Task: estimate the r2SCAN result for Pt2IrHf (P4/mmm).
Answer: ρ_calc 20.04 g/cm^3, ΔE vs. competing phases 23 meV/atom, cohesive energy (E_coh) 7.24 eV/atom and density of states at the Fermi level 0.64 per eV per atom

Task: estimate the r²SCAN+U+rVV10 result for Cr2TaO6 (C2/m).
Answer: formation energy per atom -2.59 eV/atom

Q: What does r²SCAN+rVV10 give for Cs2SrCaBr6 (Fm-3m)?
A: The ρ_calc is 3.75 g/cm^3, the ΔE vs. competing phases is 21 meV/atom and the cohesive energy (E_coh) is 3.72 eV/atom.

Task: estimate the r²SCAN+U result for Li2ZnMnF6 (R-3).
Answer: V/N 11.2 Å^3/atom